When AlBN2 (R3m) is calculated with GGA-PBE, the frequency of the lowest Γ-point optical mode (negative values denote imaginary frequencies) is 304.4 1/cm.